DFT results

At the PBEsol level, Fe5AgPt3Ni (Pmm2) (remark: doubtful: the cell and its end members may not have kept one structure) shows an excess enthalpy over a mechanical mixture of Pmmm Fe<sub>5</sub>Pt<sub>4</sub>Ni and Pmmm Fe<sub>5</sub>Ag<sub>4</sub>Ni of -11.81 meV atom⁻¹.